Simulation summary

crystal & space group & functional & magnetic moment [μB/atom] \\
\hline
OsSiTe & P2/m & r²SCAN & 0.00 \\
MgRhCuSn & F-43m & r2SCAN+rVV10 & 0.00 \\
mercury(II) sulfate (HgSO4) & Pmn2_1 & HSE & 0.00 \\
TlCuI2 & I4/mcm & r2SCAN+rVV10 & 0.00 \\
Li4Zn3O5 & C2 & HSE & 0.00 \\
zinc-blende gallium(III) arsenide & - & r²SCAN & 0.00 \\
CsKCO3 & P6_3/mmc & r²SCAN & 0.00 \\
Na3AsO2S2 & Cm & r2SCAN+rVV10 & 0.00 \\